{"compound": "isolated slab with 6 metal-atom layers built from bulk P21/c HfO2 in the (001) orientation", "system": "2×1 cell, bare, doped with 2 N for O and 1 O vacancy per 53 Å² cell, dopants in the outermost cation layer", "method": "r²SCAN+rVV10", "remark": "not checked against measurements", "solution energy (taking up NH3 and giving off H2O) [eV per N]": 2.691, "change on doping in the vacuum-level step (face near the dopants minus far face) [eV]": -0.08}
{"compound": "single gas-phase pair of neutral S and Fe atoms", "system": "collision: head-on, energy: CM frame, electronic state: lowest found", "method": "scalar-relativistic LDA", "remark": "not checked against measurements", "distance of closest approach (at 1 eV) [Å]": 1.467, "distance of closest approach (at 3 eV) [Å]": 1.417, "distance of closest approach (at 10 eV) [Å]": 1.293, "distance of closest approach (at 30 eV) [Å]": 1.112, "distance of closest approach (at 100 eV) [Å]": 0.876, "distance of closest approach (at 300 eV) [Å]": 0.683}
{"compound": "RuO4 adsorbed on Ru(0001) precovered with 11.8 H per nm²", "system": "1.02 nm² cell", "method": "rev-vdW-DF2", "remark": "this method missed its lab check on clean surfaces; it may split as it lands; an adsorbed state may be short-lived; a ligand has nearly left the adsorbed molecule", "change in adsorption energy from the clean surface (positive if weaker) [eV]": 1.29}
{"compound": "low-cristobalite SiO2(101) with 4.9 single silanol groups per square nanometre", "system": "reaction O-H* + SiPh(OMe)3 → O-Si(OMe)3* + C6H6 (first ligand exchange), 1.63 nm² supercell", "method": "ωB97M-V//r²SCAN+rVV10", "remark": "r2SCAN+rVV10 missed its lab check on barriers", "activation barrier (from the adsorbed state) [eV]": 1.91, "transition-state energy (relative to the separated reactants) [eV]": 0.74, "reverse barrier (from the adsorbed products) [eV]": 3.02, "overall barrier (largest rise from any state to a later one, desorption included) [eV]": 1.91}